DFT results

According to PET-MAD-S 1.6 (machine-learned potential), an indium-for-platinum substitution (InPt) in CaF2-type Al2Pt (1 in 16) has a substitution energy of 3.08 eV.
According to SevenNet-l3i5 (machine-learned potential), a silicon-for-phosphorus substitution (SiP) in AgPS4Zn [I-4] (1 in 5) has a substitution energy of -0.93 eV.
According to DFT-PBEsol, a rubidium-for-barium substitution (RbBa) in BaIn4Zn [P21/m] (1 in 4) has a substitution energy of 1.51 eV.
At the r²SCAN+SOC level, Ga substituting for Zn in Ba4Mg3Zn [P4/mmm] (1 in 4) (remark: doubtful: it includes the strain energy of another functional's geometry) shows a substitution energy of -0.49 eV.
At the DFT-PBEsol level, a niobium-for-titanium substitution (NbTi) (3-fold site) in alpha-C2SiTi3 (1 in 24) shows a substitution energy of 0.38 eV.
At the PET-MAD-S 1.6 (machine-learned potential) level, Ag substituting for Mg (9-fold site) in Mg2AuGa2 [C2/m] (1 in 12) shows a substitution energy of 0.84 eV.
At the HSE06+D3(BJ) level, a boron-for-germanium substitution (BGe) (next to 2 S and 4 Se) in Ge2SSe7Sn2 [Pm] (1 in 4) shows a substitution energy of 1.43 eV.
According to PET-OMat-S (machine-learned potential), Cl substituting for S (next to 2 Hf and 1 V) in Hf2ZrVS8 [P2/m] (1 in 16) (remark: doubtful: it includes the strain energy of another functional's geometry) has a substitution energy of -1.08 eV.